1. rhombohedral LaAlO3, Pb at the Al position (Pb_{Al}): DFT-HSE06 (remark: spin-orbit coupling matters here, and is left out; r2SCAN misplaces the host's 4f levels; the host's gap may be too narrow; this method missed its lab check) transition level ε(+/-) measured from the VBM 3.92 eV, transition level ε(+/-) measured down from the CBM 1.56 eV
2. surface-bound SiClN(C(CH3)(NCH(CH3)2))(CH(CH3)2) splitting into surface-bound iPr-amd and SiCl on NiSi(010) with Ni/Si termination (axes b < a < c), iPr-amd: N,N'-diisopropylacetamidinate: r2SCAN+rVV10//rev-vdW-DF2 (remark: the same calculation in rev-vdW-DF2 missed its lab check; the surface itself rearranges) activation energy (E_a) relative to the adsorbed reactant state 0.42 eV
3. N vacancy with added H and F near the interface of Si3N4 on the polar faces of GaN, 1.4 Å into the GaN from interface 1, the Ga face, (0001), of GaN against Si3N4: DFT-HSE06 (remark: one site in one model; shallow levels aren't counted) preferred charge state in the p-type limit (Fermi level at the GaN VBM) 3 e, thermodynamically stable charge state at E_F = E_CBM in GaN 1 e
4. surface reaction AlCl(ads) + H(ads) → Al(ads) + HCl(ads) on Al/Ru-terminated RuAl(110): harmonic transition-state theory on optB88-vdW//rev-vdW-DF2 (remark: the same calculation in rev-vdW-DF2 missed its lab check on barriers; the path's real top is probably higher; only an estimate, as no saddle converged) log10 k_fwd (s⁻¹ per site, unit coverages) at 200 °C -10.7, log10 k_fwd (s⁻¹ per site, unit coverages) at 300 °C -6.2, log10 k_fwd (s⁻¹ per site, unit coverages) at 400 °C -3.1, log10 of the reverse rate coefficient in s⁻¹ per surface site at 300 °C, for unit coverages of the reacting species 10.8
5. surface reaction Ni(cyclo[C(CHCH3)CHCHCHCH])(ads) → Ni(ads) + cyclo[C(CHCH3)CHCHCHCH](ads) on NiAl(100) (Al termination): r2SCAN+rVV10//rev-vdW-DF2 (remark: the same calculation in rev-vdW-DF2 missed its lab check; the saddle is mainly another motion than the bond's breaking) activation energy (E_a) relative to the adsorbed reactant state 0.74 eV
6. Al/Ti(0001) (single adatom, 3% biaxial compression): RPBE (remark: not checked against measurements; probably depends on the cell's size; the clean slab's structure differs between functionals) E_a for hopping along the fast-diffusion direction 0.019 eV
7. clean W(110), O atom (bonded to C and Si, and to 2 W of the surface) of intact adsorbed Si(OEt)4, coverage 0.88 per nm²: PBEsol ΔSCF on r2SCAN+rVV10 geometries (remark: not checked against measurements; partly dissociated, with a bond stretched by over 18%; at best metastable, as a reacted form is lower) core-level O 1s binding-energy shift (relative to O bonded to C and Si in gaseous Si(OEt)4, after adding the adsorbate-free surface's work function) -0.38 eV
8. OH-terminated α-cristobalite SiO2(101) bearing 4.9 single Si–OH groups per square nanometer, C atom (in a molecule with no bond to the surface; bonded to 3 H and N; one of 4 alike) of intact adsorbed Zr(NEtMe)4, coverage 0.61 per nm²: r2SCAN ΔSCF on r2SCAN+rVV10 geometries (remark: its lab check passed, but had no case like this; at best metastable, as a reacted form is lower) binding energy E_b of the carbon 1s level with respect to the vacuum level of the surface without adsorbates (calibrated to one measured line) 290.87 eV